Calculated properties

[r²SCAN ΔSCF on r²SCAN+rVV10 geometries] bare monoclinic ZrO2(-111), F atom (bonded to C, and to Zr of the surface; one of 2 alike) of intact adsorbed octafluorocyclobutane, coverage 0.75 per nm² (remark: not checked against measurements): F 1s binding energy shift relative to F bonded to C in gas-phase C₄F₈ = -0.59 eV, initial-state term of ΔEB(F 1s) relative to F attached to C in C₄F₈ gas = 0.86 eV, final-state contribution to the F 1s core-level shift relative to F bonded to C in gas-phase C₄F₈ = -1.45 eV
[PBEsol ΔSCF on r²SCAN+rVV10 geometries] Si₀.₅Ge₀.₅(100)-2×1 with 1 ML of H (one on every dimer atom), F atom (in F3S; bonded to S; F-S 1.59 Å) of reacted SF4 (split into F3S (on Ge) and F (on Si)), adsorbed at a surface density of 0.82 × 10¹⁴ per cm² (remark: not checked against measurements; one random arrangement of the alloy; other products may be lower; less sure, as electrons probably drifted into a level that the hole pulls down): F 1s CLS relative to gas-phase SF₄ (F bonded to S, averaged over 4 atoms) = -2.91 eV
[r²SCAN ΔSCF on r²SCAN+rVV10 geometries] (2×1)-reconstructed Si(100) surface with each dimer atom capped by one H, F atom (in F2S; bonded to S; one of 2 alike) of reacted SF4 (split into F2S (on Si) and 2 × F (on Si)), adsorbed at a surface density of 0.85 × 10¹⁴ per cm² (remark: not checked against measurements; other products may be lower): F 1s CLS relative to gas-phase SF₄ (F bonded to S, averaged over 4 atoms) = -4.65 eV, ΔEIS(F 1s) relative to F bonded to S in gaseous SF₄, averaged over 4 such F atoms = -1.36 eV, screening-induced part of the F 1s core-level shift relative to the average of 4 F atoms bonded to S in free SF₄ molecules = -3.29 eV
[r²SCAN ΔSCF on r²SCAN+rVV10 geometries] bare m-HfO₂(001) surface, F atom (bonded to N, and to Hf of the surface) of intact adsorbed NF3, adsorbed at a surface density of 0.95 × 10¹⁴ per cm² (remark: not checked against measurements; the surface is metastable, as it has a lower form; at best metastable, as a reacted form is lower; less sure, as electrons probably drifted into a level that the hole pulls down): F 1s binding energy shift relative to F bonded to N in gas-phase NF₃ = -1.78 eV, final-state contribution to the F 1s core-level shift relative to F bonded to N in gas-phase NF₃ = -2.64 eV
[HSE06 ΔSCF on r²SCAN+rVV10 geometries] OH-terminated anatase TiO₂(001) (4.7 terminal OH nm⁻²), F atom (bonded to Ti of the surface; one of 2 alike) of reacted NF3 (split into NO (with O from the slab, with no bond to the surface) and 3 × F (on Ti)), adsorbed at a surface density of 0.78 × 10¹⁴ per cm² (remark: not checked against measurements; the real surface's full reconstruction is left out; other products may be lower): F 1s binding energy shift relative to F bonded to N in gas-phase NF₃ = -4.82 eV
[PBEsol ΔSCF on r²SCAN+rVV10 geometries] pristine C54 TiSi₂(001), F atom (bonded to C; one of 7 alike) of intact adsorbed octafluorocyclobutane, adsorbed at a surface density of 0.64 × 10¹⁴ per cm² (remark: not checked against measurements; the thin slab distorts; the surface is metastable, as it has a lower form; at best metastable, as a reacted form is lower; a charge-transfer final state, so the main line may lie higher): F 1s binding energy shift relative to F bonded to C in gas-phase C₄F₈ (work function of the adsorbate-free surface added) = -2.14 eV
[r²SCAN ΔSCF on r²SCAN+rVV10 geometries] bare (100) face of MgO, F atom (bonded to 5 Mg of the surface) of reacted hexafluorobutadiene (split into C4F5 (on Mg and O) and F (on Mg)), adsorbed at a surface density of 0.71 × 10¹⁴ per cm² (remark: not checked against measurements; other products may be lower): F 1s BE shift from gas-phase C₄F₆ F bonded to C with a 1.31 Å F–C bond = -4.43 eV, initial-state part of the F 1s shift (relative to F bonded to C in gaseous C4F6, F-C 1.31 Å) = -2.89 eV, final-state (screening) part of the F 1s shift (relative to F bonded to C in gaseous C4F6, F-C 1.31 Å) = -1.54 eV
[HSE06 ΔSCF on r²SCAN+rVV10 geometries] (2×1)-reconstructed Ge(100) surface with each dimer atom capped by one H, F atom (bonded to Ge of the surface) of reacted NF3 (split into F2N (on Ge) and F (on Ge)), adsorbed at a surface density of 0.78 × 10¹⁴ per cm² (remark: not checked against measurements; other products may be lower): F 1s binding energy shift relative to F bonded to N in gas-phase NF₃ = -6.06 eV